First-principles data

Formula & System & Theory & Remark & Adsorbate binding energy (negative = attractive) [eV] & Adsorption energy penalty vs. the clean surface (positive = weaker binding) [eV] \\
\hline
N2H4 on N(CH3)2/Mo(110) at a precoverage of 2.7 N(CH3)2/nm² & 1.12 nm² cell & optB88-vdW//rev-vdW-DF2 & the same calculation in rev-vdW-DF2 missed its lab check on clean surfaces & -1.35 & 0.36 \\